{"compound": "IrMnTi", "space_group": "Imma, orthorhombic", "method": "PET-OMat-S (machine-learned potential)", "shear modulus (Hill average) [GPa]": 82.94, "Young's modulus (Hill average) [GPa]": 219.4, "Poisson's ratio (Hill average)": 0.323, "longitudinal speed of sound in a polycrystal [km/s]": 5.303, "transverse speed of sound in a polycrystal [km/s]": 2.712, "elastic Debye temperature [K]": 371.1}
{"compound": "Al2CoNi", "space_group": "Fm-3m, cubic", "method": "PET-OMat-S (machine-learned potential)", "shear modulus (Hill average) [GPa]": 65.52, "Young's modulus (Hill average) [GPa]": 173.1, "elastic constant C11 [GPa]": 192.9, "elastic constant C12 [GPa]": 144.8, "elastic constant C44 [GPa]": 124.6, "Poisson's ratio (Hill average)": 0.321}
{"compound": "As3PSi4Ti2V2", "space_group": "I4mm, tetragonal", "method": "PET-OMat-S (machine-learned potential)", "shear modulus (Hill average) [GPa]": 96.01, "Young's modulus (Hill average) [GPa]": 234.4, "elastic constant C11 [GPa]": 309.3, "elastic constant C12 [GPa]": 42.54, "elastic constant C13 [GPa]": 74.60, "elastic constant C33 [GPa]": 258.0}
{"compound": "HgMgMn2Te4", "space_group": "R3m, rhombohedral", "method": "MACE-MPA-0 (machine-learned potential)", "remark": "not the ground state", "shear modulus (Hill average) [GPa]": 13.40, "Young's modulus (Hill average) [GPa]": 36.14, "elastic constant C11 [GPa]": 63.31, "elastic constant C12 [GPa]": 31.79, "elastic constant C13 [GPa]": 26.10, "elastic constant C33 [GPa]": 62.92}
{"compound": "Ag7Cd", "space_group": "Fm-3m, cubic", "method": "DFT-HSE06", "remark": "doubtful", "shear modulus (Hill average) [GPa]": 11.86, "Young's modulus (Hill average) [GPa]": 33.98, "elastic constant C11 [GPa]": 87.97, "elastic constant C44 [GPa]": 28.48, "Poisson's ratio (Hill average)": 0.433, "longitudinal speed of sound in a polycrystal [km/s]": 3.171}
{"compound": "Nb4Ta3Mo2", "space_group": "P-3m1", "system": "on the lattice of Nb4W3Mo2", "method": "MACE-MPA-0 (machine-learned potential)", "shear modulus (Hill average) [GPa]": 38.20, "Young's modulus (Hill average) [GPa]": 109.3, "elastic constant C11 [GPa]": 317.4, "elastic constant C12 [GPa]": 230.4, "elastic constant C13 [GPa]": 248.4, "elastic constant C33 [GPa]": 285.2}
{"compound": "Au2Ga3Zn", "space_group": "P42/mcm, tetragonal", "method": "PET-OMAD-S (machine-learned potential)", "shear modulus (Hill average) [GPa]": 8.41, "Young's modulus (Hill average) [GPa]": 24.43, "highest zone-centre vibration of the computed cell [cm⁻¹]": 186.1, "energy relative to the Pn-3m order [meV/atom]": 9.200, "Poisson's ratio (Hill average)": 0.453}
{"compound": "Cu4MgTa", "space_group": "F-43m, cubic", "method": "PET-OMAD-S (machine-learned potential)", "shear modulus (Hill average) [GPa]": 59.75, "Young's modulus (Hill average) [GPa]": 156.5, "elastic constant C11 [GPa]": 191.3, "elastic constant C12 [GPa]": 109.7, "elastic constant C44 [GPa]": 77.15, "Poisson's ratio (Hill average)": 0.309}
{"compound": "FeNi6Zr", "space_group": "P4/mmm, tetragonal", "method": "EAM (force field)", "shear modulus (Hill average) [GPa]": 62.48, "Young's modulus (Hill average) [GPa]": 166.1, "elastic constant C11 [GPa]": 266.9, "elastic constant C12 [GPa]": 71.85, "elastic constant C13 [GPa]": 143.3, "elastic constant C33 [GPa]": 209.1}
{"compound": "Kr", "space_group": "P63/mmc, hexagonal", "method": "PBEsol+D3(BJ)", "shear modulus (Hill average) [GPa]": 1.42, "Young's modulus (Hill average) [GPa]": 3.58, "energy relative to the fcc structure [meV/atom]": -0.01, "Poisson's ratio (Hill average)": 0.259}
{"compound": "Co7Pt3", "space_group": "Amm2, orthorhombic", "method": "MACE-MPA-0 (machine-learned potential)", "shear modulus (Hill average) [GPa]": 108.0, "Young's modulus (Hill average) [GPa]": 279.3, "Poisson's ratio (Hill average)": 0.293, "longitudinal speed of sound in a polycrystal [km/s]": 5.288, "transverse speed of sound in a polycrystal [km/s]": 2.860, "elastic Debye temperature [K]": 408.9}
{"compound": "Se3Sr4", "space_group": "R-3m, rhombohedral", "method": "PET-OMat-S (machine-learned potential)", "shear modulus (Hill average) [GPa]": 14.34, "Young's modulus (Hill average) [GPa]": 36.31, "Poisson's ratio (Hill average)": 0.267, "longitudinal speed of sound in a polycrystal [km/s]": 3.379, "transverse speed of sound in a polycrystal [km/s]": 1.907, "elastic Debye temperature [K]": 192.4}
{"compound": "Cl6InMgTi", "space_group": "P312, trigonal", "method": "SevenNet-l3i5 (machine-learned potential)", "shear modulus (Hill average) [GPa]": 7.62, "Young's modulus (Hill average) [GPa]": 19.89, "elastic constant C11 [GPa]": 37.40, "elastic constant C12 [GPa]": 16.48, "elastic constant C13 [GPa]": 10.34, "elastic constant C33 [GPa]": 17.83}
{"compound": "AuCuNiSn2", "space_group": "P3m1, trigonal", "method": "PET-OMat-S (machine-learned potential)", "shear modulus (Hill average) [GPa]": 33.05, "Young's modulus (Hill average) [GPa]": 89.41, "elastic constant C11 [GPa]": 145.5, "elastic constant C12 [GPa]": 90.78, "elastic constant C13 [GPa]": 64.04, "elastic constant C33 [GPa]": 182.6}
{"compound": "Ca2Ni2Al", "space_group": "Immm", "method": "MACE-MPA-0 (machine-learned potential)", "shear modulus (Hill average) [GPa]": 31.25, "Young's modulus (Hill average) [GPa]": 76.20, "Poisson's ratio (Hill average)": 0.219, "longitudinal speed of sound in a polycrystal [km/s]": 4.836, "transverse speed of sound in a polycrystal [km/s]": 2.900, "elastic Debye temperature [K]": 351.5}
{"compound": "Cd2Fe3In", "space_group": "P4/mmm, tetragonal", "method": "SevenNet-l3i5 (machine-learned potential)", "shear modulus (Hill average) [GPa]": 43.61, "Young's modulus (Hill average) [GPa]": 118.2, "elastic constant C11 [GPa]": 185.9, "elastic constant C12 [GPa]": 101.0, "elastic constant C13 [GPa]": 121.3, "elastic constant C33 [GPa]": 164.3}
{"compound": "Ga2O6SbSc", "space_group": "R3, rhombohedral", "method": "MACE-MPA-0 (machine-learned potential)", "shear modulus (Hill average) [GPa]": 30.09, "Young's modulus (Hill average) [GPa]": 82.77, "elastic constant C11 [GPa]": 211.4, "elastic constant C12 [GPa]": 128.1, "elastic constant C13 [GPa]": 52.54, "elastic constant C33 [GPa]": 149.8}
{"compound": "Al4PtRh3", "space_group": "Im-3m, cubic", "method": "MACE-MPA-0 (machine-learned potential)", "remark": "doubtful: the cell is unstable against strain in DFT", "shear modulus (Hill average) [GPa]": 67.66, "Young's modulus (Hill average) [GPa]": 181.9, "elastic constant C11 [GPa]": 244.8, "elastic constant C12 [GPa]": 170.0, "elastic constant C44 [GPa]": 100.5, "Poisson's ratio (Hill average)": 0.344}
{"compound": "TiMo2Al2", "space_group": "P4/mbm", "method": "PET-OMat-S (machine-learned potential)", "shear modulus (Hill average) [GPa]": 87.47, "Young's modulus (Hill average) [GPa]": 222.2, "elastic constant C11 [GPa]": 247.7, "elastic constant C12 [GPa]": 110.3, "elastic constant C13 [GPa]": 116.7, "elastic constant C33 [GPa]": 270.0}
{"compound": "Pt3Ti2", "space_group": "Cmcm, orthorhombic", "method": "PET-OMat-S (machine-learned potential)", "shear modulus (Hill average) [GPa]": 51.98, "Young's modulus (Hill average) [GPa]": 142.6, "Poisson's ratio (Hill average)": 0.371, "longitudinal speed of sound in a polycrystal [km/s]": 4.223, "transverse speed of sound in a polycrystal [km/s]": 1.909, "elastic Debye temperature [K]": 255.1}
{"compound": "MnCr6Al6", "space_group": "Immm", "method": "PET-OMat-S (machine-learned potential)", "shear modulus (Hill average) [GPa]": 60.76, "Young's modulus (Hill average) [GPa]": 158.1, "Poisson's ratio (Hill average)": 0.301, "longitudinal speed of sound in a polycrystal [km/s]": 6.671, "transverse speed of sound in a polycrystal [km/s]": 3.561, "elastic Debye temperature [K]": 490.2}
{"compound": "Al2CoPt", "space_group": "P1, triclinic", "method": "SevenNet-l3i5 (machine-learned potential)", "shear modulus (Hill average) [GPa]": 58.40, "Young's modulus (Hill average) [GPa]": 157.5, "highest zone-centre vibration of the computed cell [cm⁻¹]": 385.4, "energy relative to the P21 order [meV/atom]": 0.905, "Poisson's ratio (Hill average)": 0.348, "longitudinal speed of sound in a polycrystal [km/s]": 5.130}
{"compound": "N8Si5Sn", "space_group": "I-4, tetragonal", "method": "GFN1-xTB (tight binding)", "shear modulus (Hill average) [GPa]": 73.16, "Young's modulus (Hill average) [GPa]": 193.5, "elastic constant C11 [GPa]": 253.7, "elastic constant C12 [GPa]": 157.8, "elastic constant C13 [GPa]": 143.5}
{"compound": "Ni2AuIn4", "space_group": "R-3m", "method": "SevenNet-l3i5 (machine-learned potential)", "shear modulus (Hill average) [GPa]": 18.70, "Young's modulus (Hill average) [GPa]": 51.93, "Poisson's ratio (Hill average)": 0.389, "longitudinal speed of sound in a polycrystal [km/s]": 3.376, "transverse speed of sound in a polycrystal [km/s]": 1.441, "elastic Debye temperature [K]": 177.5}
{"compound": "In2Ga2PSb3", "space_group": "P3m1", "system": "on the lattice of In2Ga2AsSb3", "method": "DFT-PBEsol", "shear modulus (Hill average) [GPa]": 23.16, "Young's modulus (Hill average) [GPa]": 59.01, "elastic constant C11 [GPa]": 72.63, "elastic constant C12 [GPa]": 30.45, "elastic constant C13 [GPa]": 22.24, "elastic constant C33 [GPa]": 97.40}
{"compound": "Au2TeBr6", "space_group": "R-3", "method": "vdW-DF-cx", "shear modulus (Hill average) [GPa]": 6.04, "Young's modulus (Hill average) [GPa]": 16.89, "elastic constant C11 [GPa]": 40.98, "elastic constant C12 [GPa]": 33.64, "elastic constant C13 [GPa]": 18.91}
{"compound": "AlCo4W", "space_group": "F-43m, cubic", "method": "MACE-MPA-0 (machine-learned potential)", "shear modulus (Hill average) [GPa]": 83.79, "Young's modulus (Hill average) [GPa]": 222.5, "elastic constant C11 [GPa]": 300.6, "elastic constant C12 [GPa]": 172.9, "elastic constant C44 [GPa]": 100.5, "Poisson's ratio (Hill average)": 0.328}
{"compound": "AgBaGeNaS4", "space_group": "I-4, tetragonal", "method": "PET-OMat-S (machine-learned potential)", "shear modulus (Hill average) [GPa]": 9.67, "Young's modulus (Hill average) [GPa]": 26.77, "elastic constant C11 [GPa]": 64.06, "elastic constant C12 [GPa]": 35.20, "elastic constant C13 [GPa]": 27.69, "elastic constant C33 [GPa]": 44.68}
{"compound": "Zn4S3Se", "space_group": "P-4m2", "method": "DFT-r2SCAN", "shear modulus (Hill average) [GPa]": 34.89, "Young's modulus (Hill average) [GPa]": 90.83, "elastic constant C11 [GPa]": 132.7, "elastic constant C12 [GPa]": 34.64, "elastic constant C13 [GPa]": 62.18}
{"compound": "CrNi5Cu2", "space_group": "I4/mmm", "method": "MACE-MPA-0 (machine-learned potential)", "shear modulus (Hill average) [GPa]": 90.45, "Young's modulus (Hill average) [GPa]": 232.2, "elastic constant C11 [GPa]": 254.9, "elastic constant C12 [GPa]": 144.5, "elastic constant C13 [GPa]": 140.6, "elastic constant C33 [GPa]": 248.8}
{"compound": "LaNSc2Zn", "space_group": "P4/mmm, tetragonal", "method": "MACE-MPA-0 (machine-learned potential)", "shear modulus (Hill average) [GPa]": 43.82, "Young's modulus (Hill average) [GPa]": 112.0, "elastic constant C11 [GPa]": 138.8, "elastic constant C12 [GPa]": 75.51, "elastic constant C13 [GPa]": 46.41, "elastic constant C33 [GPa]": 144.1}
{"compound": "Cu7Fe", "space_group": "I4/mmm, tetragonal", "method": "PET-OMat-S (machine-learned potential)", "shear modulus (Hill average) [GPa]": 47.68, "Young's modulus (Hill average) [GPa]": 128.6, "Poisson's ratio (Hill average)": 0.348, "longitudinal speed of sound in a polycrystal [km/s]": 4.837, "transverse speed of sound in a polycrystal [km/s]": 2.333, "elastic Debye temperature [K]": 342.4}